{"compound": "GeSi5", "space_group": "P63mc", "system": "neutral antisite Si on the Ge sublattice (Si_Ge), 48-site supercell", "method": "SCAN", "calculated widest gap near the Fermi level [eV]": 0.588, "calculated gap between filled and empty levels [eV]": 0.588}